Simulation summary

[DFT (r2SCAN)] Ag5LaBa2S6 [C2/m], T/K = 300: median free path (heat carriers) = 7.4 nm, median speed (heat carriers) = 1.7 km/s, median lifetime (heat carriers) = 4.5 ps
[DFT (r2SCAN)] zircon ThGeO4: nearest neighbours (Ge–O) = 1.76 Å, nearest neighbours (Th–O) = 2.36 Å
[DFT (r2SCAN)] Hf2N2S [P63/mmc], T/K = 300: median free path (heat carriers) = 48 nm, median speed (heat carriers) = 2.5 km/s, median lifetime (heat carriers) = 19 ps
[DFT (r2SCAN)] Ni4ZrP2 [P42/mnm]: volume = 12.0 Å³ per atom